Simulation summary

DFT-PBEsol gives Ni₅Pt₂ [C2/m, monoclinic] a density of states within about 0.2 eV of the Fermi level of 1.514 states/eV per atom, a spin polarisation near the Fermi level of -67.86 % and a largest spin moment on one atom of 0.723 μB. r²SCAN+SOC gives HfIn₂ (010) [Cmmm, orthorhombic] (20.2 Å slab) a density of states within about 0.2 eV of the Fermi level of 0.339 states/eV per atom. rev-vdW-DF2 gives HfNbSn (001) [I4/mmm, tetragonal] (22.7 Å slab) a density of states within about 0.2 eV of the Fermi level of 0.539 states/eV per atom. hybrid DFT (HSE06) predicts that CaFeNiAs2 [I-4m2] (remark: not the ground state) has a density of states within about 0.2 eV of the Fermi level of 0.340 states/eV per atom, a spin polarisation near the Fermi level of -17.77 % and a largest spin moment on one atom of 3.039 μB. r²SCAN+rVV10 predicts that a sheet of MoSeTe₃V [C2/m, monoclinic] (1 ML) has a density of states within about 0.2 eV of the Fermi level of 0.441 states/eV per atom, a spin polarisation near the Fermi level of -27.76 % and a largest spin moment on one atom of 1.268 μB. DFT (r2SCAN) predicts that a (001) film of BaMg2Au (about 13 Å thick (on the ordered crystal's own axes), with Cd for the outermost Mg) has a density of states within about 0.2 eV of the Fermi level of 0.612 states/eV per atom. hybrid DFT (HSE06) gives a (001) film of InSn2 (about 7 Å thick, with Si for the outermost Sn) (remark: doubtful) a density of states within about 0.2 eV of the Fermi level of 0.402 states/eV per atom. vdW-DF3-opt2 predicts that CNbTa₃ [C2/m, monoclinic] has a density of states within about 0.2 eV of the Fermi level of 0.627 states/eV per atom.